{"formula": "CsThOs4P4", "sg": "P4/mmm", "xc": "DFT (PBE)", "magnetic moment [μB/atom]": 0.00}